We ran r2SCAN meta-GGA on Na3Sc3CrSe8 [R-3m] and found that its absolute value of the nuclear quadrupole coupling constant of scandium is 3.24 MHz, its highest NQR transition frequency for Sc is 0.679 MHz, its Cr-site Vzz is -1.68 ×10²¹ V/m², its chromium electric field gradient (EFG) asymmetry parameter is 0.00, its absolute value of the nuclear quadrupole coupling constant of chromium is 6.09 MHz and its highest NQR transition frequency for Cr is 3.04 MHz.
When ErPbPd [P-62m] is calculated with r2SCAN meta-GGA, the density of states at the Fermi level with spin-orbit coupling is 0.30 per eV per atom.
We ran r2SCAN meta-GGA on ScMg2Au8 [C2/m] and found that its imaginary dielectric function ε2 (interband only) at 3 eV is 11 and its imaginary dielectric function ε2 (interband only) at 5 eV is 5.4.
We ran r2SCAN meta-GGA on Ag2HfSn [P4/mmm] (remark: metallic, and in good metals electrons carry most of the heat) and found that its Pugh ratio (K/G) is 2.80, its longitudinal acoustic velocity is 3.81 km s⁻¹, its vt is 1.87 km s⁻¹, its Debye sound velocity vD is 2.10 km s⁻¹, its Debye temperature is 232 K and its amorphous limit of the lattice thermal conductivity is 0.58 W m-1 K-1.
When AgAlP2Se6 [C2] is calculated with r2SCAN+rVV10, the mean Ag Bader volume is 19.3 Å^3, the mean Al Bader volume is 5.8 Å^3, the mean P Bader volume is 14.9 Å^3 and the mean Se Bader volume is 30.1 Å^3.
When Fe5O15Sr6 [P1] is calculated with r2SCAN+U, the electron effective mass mn* (density of states) is 5.3 m₀, the conduction band effective density of states Nc at 300 K is 3.1e+20 cm^-3, the E(next same-spin CB) − E(lowest CB) is 0.48 eV, the energy separation to the opposite-spin conduction band minimum is 0.12 eV, the hole effective mass mp* is 9.1 m₀ and the hole density-of-states effective mass is 6.5 m₀.
When Al3FeRu4 [P4/mmm] is calculated with r2SCAN meta-GGA (remark: metallic, and in good metals electrons carry most of the heat), the carrier thermal conductivity LσT at 300 K calculated with PBEsol is 49 W m-1 K-1, the Pugh ratio (K/G) is 1.75, the longitudinal acoustic velocity is 6.83 km s⁻¹, the vt is 3.89 km s⁻¹, the Debye sound velocity vD is 4.32 km s⁻¹, the Debye temperature is 546 K and the amorphous limit of the lattice thermal conductivity is 1.5 W m-1 K-1.
When CaNiO8Pt3 [R-3m] is calculated with r2SCAN+U, the total magnetic moment per atom is 0.0 μB per atom.